Calculated properties

Within r2SCAN+rVV10//rev-vdW-DF2, the reaction Ru(Me-amd)2(CO)2* → Ru(Me-amd)2(CO)* + CO* on Ru(10-15) precovered with 5.9 CO per nm² (1.69 nm² cell, Me-amd: N,N'-dimethylacetamidinate) (remark: the same calculation in rev-vdW-DF2 missed its lab check on clean surfaces' barriers; the saddle has no imaginary mode on a rigid slab; any barrier to entering the layer is left out) is found to have an apparent activation energy relative to the gas-phase reactant of -5.52 eV.
the reaction Al(C2H5)3* → Al(C2H5)2* + C2H5* on Al-terminated γ-TiAl(110) precovered with 17.5 F per nm² (surface cell area 1.37 nm²) was studied in RPBE//rev-vdW-DF2 (remark: the layer has a lower arrangement that the search missed; the barrier may be too high, as the path starts above the reactants' lowest state; the surface itself rearranges; the search may have missed a lower arrangement of the layer; may include a further rebuilding of the surface; any barrier to entering the layer is left out), where its apparent activation energy relative to the gas-phase reactant equals 0.79 eV.
the dissociation of adsorbed SiH4 into adsorbed SiH3 and H on Cl-covered, Si-terminated tetragonal MoSi2(112) (4.8 Cl nm⁻²) (surface cell area 1.24 nm²) was studied in r2SCAN+rVV10//rev-vdW-DF2 (remark: the same calculation in rev-vdW-DF2 missed its lab check on clean surfaces' barriers; the saddle has no imaginary mode on a rigid slab; any barrier to entering the layer is left out), where its apparent activation energy relative to the gas-phase reactant equals -0.09 eV.
Within r2SCAN+rVV10//rev-vdW-DF2, Si3H8* → SiH3SiH2SiH2* + H* on a CoSi(100) slab (Co/Si-terminated) with a preadsorbed Cp coverage of 1.9 nm⁻² (surface cell area 1.56 nm²) (remark: the same calculation in rev-vdW-DF2 missed its lab check on clean surfaces' barriers; the slab's lower magnetic state isn't used) is found to have an apparent activation energy relative to the gas-phase reactant of -3.24 eV.
the loss of one H atom from adsorbed CH3CH2OH to the Mo(110) surface, leaving CH3CHOH* and H*, at a PF3 precoverage of 3.6 per nm² (surface cell area 1.12 nm²) was studied in rev-vdW-DF2 (remark: this method missed its lab check on clean surfaces' barriers; any barrier to entering the layer is left out), where its apparent activation energy relative to the gas-phase reactant equals -0.51 eV.
Within RPBE//rev-vdW-DF2, the reaction SiCl4* → SiCl3* + Cl* on Si-terminated CoSi2(111) precovered with 9.0 Cl per nm² (1.12 nm² cell) (remark: the barrier may be too high, as the path starts above the reactants' lowest state; the saddle has no imaginary mode on a rigid slab; the surface itself rearranges; the layer rearranges into a higher form than its reference, and a lower one may exist; may include a further rebuilding of the surface; the saddle is mainly another motion than the bond's breaking) is found to have an apparent activation energy relative to the gas-phase reactant of 4.49 eV and a transition-state energy relative to that on the clean surface, both referenced to the gas phase of 2.87 eV.
Within rev-vdW-DF2, the reaction Rh(acac)(cod)* → Rh(cyclo[CH2CH2CHCHCH2CHCHCH])(acac)* + H* on Rh(211) precovered with 5.6 Al per nm² (1.78 nm² cell, acac: acetylacetonate, cod: 1,5-cyclooctadiene) (remark: this method missed its lab check on clean surfaces' barriers) is found to have an apparent activation energy relative to the gas-phase reactant of -1.97 eV.
the dissociation of adsorbed Si2H6 into adsorbed SiH3SiH2 and H on the F-covered, Si-terminated Mo3Si(110) surface (17.7 F nm⁻²) (surface cell area 1.35 nm²) was studied in r2SCAN+rVV10//rev-vdW-DF2 (remark: the same calculation in rev-vdW-DF2 missed its lab check on clean surfaces' barriers; the surface itself rearranges; the layer rearranges into a higher form than its reference, and a lower one may exist), where its apparent activation energy relative to the gas-phase reactant equals 2.46 eV.
the dissociation of adsorbed Si3H8 into adsorbed SiH3SiH2SiH2 and H on Br-covered, Si-terminated tetragonal WSi2(112) (6.4 Br nm⁻²) (surface cell area 1.24 nm²) was studied in rev-vdW-DF2 (remark: this method missed its lab check on clean surfaces' barriers; the layer has a lower arrangement that the search missed; the surface itself rearranges; the layer rearranges into a higher form than its reference, and a lower one may exist; the saddle is mainly another motion than the bond's breaking), where its apparent activation energy relative to the gas-phase reactant equals 0.68 eV.
the reaction Al(CH3CH(CH2)CH3)3* → Al(CH3CH(CH2)CH3)2* + CH3CH(CH2)CH3* on Al-terminated RuAl(100) precovered with 1.9 Me-amd per nm² (1.61 nm² cell, Me-amd: N,N'-dimethylacetamidinate) was studied in RPBE//rev-vdW-DF2 (remark: the barrier may be far too high, as the path may not begin at the reactant's lowest pose; the saddle has no imaginary mode on a rigid slab; any barrier to entering the layer is left out), where its apparent activation energy relative to the gas-phase reactant equals 2.13 eV.
the reaction Ni(dmap)2* → Ni(CH3N(CH3)CH2C(CH3)O)(dmap)* + H* on Ni/Si-terminated NiSi(111) precovered with 2.6 N(CH3)2 per nm² (1.54 nm² cell, dmap: 1-dimethylamino-2-propoxide) was studied in r2SCAN+rVV10//rev-vdW-DF2 (remark: the same calculation in rev-vdW-DF2 missed its lab check on clean surfaces' barriers; the layer rearranges into a higher form than its reference, and a lower one may exist; a lower path, on which other bonds change too, may exist; any barrier to entering the layer is left out), where its apparent activation energy relative to the gas-phase reactant equals -0.80 eV.
Within optB88-vdW//rev-vdW-DF2, the dissociation of adsorbed H2O2 into 2 adsorbed OH on Ir(111) with 2.9 preadsorbed PF3 per nm² (surface cell area 1.03 nm²) (remark: the same calculation in rev-vdW-DF2 missed its lab check on clean surfaces' barriers; any barrier to entering the layer is left out) is found to have an apparent activation energy relative to the gas-phase reactant of -0.70 eV.